Computed values

Q: What does hybrid DFT (HSE06) give for the (001) surface plane of Fe3Si4 [C2/m, #12] (slab thickness = 8.9 Å) (remark: doubtful: it includes the strain energy of another functional's geometry)?
A: The surface energy is 1.56 J/m².